Calculated properties

crystal & symmetry & system & theory & formation energy [eV] \\
\hline
B2 RuTi & Pm$\bar{3}$m, cubic & neutral V$_{\mathrm{Ru}}$, 32-atom supercell, Ru-rich conditions & DFT (PBEsol) & 2.8 \\